Computed values

crystal; case; method; remark; initial-state O 1s core-level binding energy shift relative to the O average in the defect-free film [eV]; initial-state O 1s core-level shift (CLS) from the same atom's binding energy in the pristine structure [eV]
amorphous In-Ga-Zn oxide (In:Ga:Zn = 2:1:2); "O atom (bonded to 1 In, 1 Ga and 1 Zn; 2.67 Å from the defect) at interstitial H (charge -1; as H on metal; nearest metals In at 1.8 Å, In at 2.2 Å, Ga at 2.7 Å, Zn at 2.8 Å and Ga at 2.9 Å)"; r2SCAN; "not checked against measurements; a learned potential made the glass; usually not the lowest form at this charge; without the cell's charged background, about 0.2 eV higher per unit of positive charge; with the core hole its sign may differ"; -0.45; -0.24